Task: estimate the HSE06 result for AgCuCdSnS₄ (I-4).
Answer: net spin moment 0.00 μB/atom

Task: estimate the anisotropic Eliashberg theory in r²SCAN result for Y2ZnS (Cmcm).
Answer: superconducting transition temperature from anisotropic Eliashberg theory in r2SCAN, including any correction for spin-orbit coupling 1.2 K

Task: estimate the r2SCAN result for ThCr2Si2-type ScCo₂Si₂.
Answer: rigidity modulus 106 GPa and elastic modulus (E) 263 GPa

Task: estimate the r2SCAN result for the (11-20) surface of CsAs3O8 (P-3).
Answer: specific surface energy 0.49 J/m2

Q: What does r2SCAN give for CaHf15O31 (P1)?
A: The static dielectric constant is 17.4.

Task: estimate the Meep, on r²SCAN with the gap of HSE06 result for Sc₂MoO₆ (P4₂/mnm).
Answer: efficiency of one zone of a flat lens at a wavelength of 633 nm 54.8 %

Q: What does r2SCAN give for an AgZn₂InTe₄(102) slab (I-42m)?
A: The E_vac − E_VBM is 5.35 eV.

Q: What does Boltzmann equation in r²SCAN give for xenotime-type lutetium arsenate?
A: The Wigner coherence term as a fraction of the total lattice thermal conductivity at 300 K (r2SCAN, Boltzmann transport) is 2.95 %, the lattice thermal conductivity anisotropy ratio κ_max/κ_min at 300 K (BTE, r2SCAN) is 1.27, the κ_lat along the lowest-conductivity axis (T = 300 K, BTE, r²SCAN) is 9.76 W/(m·K), the mean relative spectral width of the phonon modes at 300 K from Boltzmann transport theory at the r²SCAN level is 1.39 % and the Tr(κ_L)/3 at 300 K from DFT (r2SCAN) and the Boltzmann transport equation is 10.65 W/(m·K).